DFT results

## the reaction SiH2Cl2* → SiHCl2* + H* on Si-terminated IrSi(011) (axes b < a < c) precovered with 5.1 F per nm², 1.57 nm² cell
harmonic transition-state theory on r2SCAN+rVV10//rev-vdW-DF2 results
remark: the same calculation in rev-vdW-DF2 missed its lab check on clean surfaces' barriers
log10 of the backward rate constant in s⁻¹ (300 °C, per site at unit coverages): -1.5